DFT results

Compound & Symmetry & System & Method & Remark & Magnetic moment [Bohr magnetons per atom] & experiment \\
\hline
monoclinic Pt$_5$Ni$_4$ & C2/m, no. 12 & - & HSE06 & - & 0.71 & - \\
ScFe6Ge4 & R-3m & (0001) surface, 19.6 Å film & vdW-DF2 & not the ground state & 1.04 & - \\
tetragonal MnNi$_3$ & I4/mmm, no. 139 & - & r2SCAN & - & 1.42 & MnNi3 (Cu3Au type (L1_2), Pm-3m): saturation moment per atom = 1.02 μB \\
Fe4Pd4Ni & I4/mmm & (001) surface, 7.2 Å film & HISS & - & 1.71 & - \\